{"formula": "SiHMe3 adsorbed on hydroxylated bixbyite Y2O3(111), with 3.1 bridging OH per nm²", "case": "molecular adsorption, coverage 0.52 nm⁻²", "xc": "r2SCAN+rVV10", "remark": "at best metastable, as a reacted form is lower in r2SCAN+rVV10", "shortest interfacial H-Y bond, adsorbate H to substrate Y [angstrom]": 2.84, "largest change in Si-H bond length on adsorption [angstrom]": 0.015}